Calculated properties

Compound  Symmetry  Case  Method  net spin moment [μ_B/atom]
tetragonal Fe4IrRhSi2  P-4m2, no. 115  -  vdW-DF-cx  1.2
tetragonal NdBiSbO4Cl  I4/mmm, no. 139  -  DFT-PBEsol  0.4
monoclinic FePd4Ni4  C2/m, no. 12  under biaxial strain of -1% in the (100) plane  hybrid DFT (HSE06)  0.9
tetragonal MgCdCo2Ni2In2  P-4m2, no. 115  -  DFT (r2SCAN)  0.4
monoclinic FePt4Ni2Pd  Pm, no. 6  -  MGGAC  0.9
CoPd2  C2/m  spins alternating (010) planes  DFT-PBEsol  0.0
tetragonal CrPt5  P4/mmm, no. 123  under biaxial strain of -1% in the (001) plane  DFT (LDA)  0.0
rhombohedral MnPd2Al4  R-3m, no. 166  (10-10)-layered antiferromagnetic order  DFT (r2SCAN)  0.0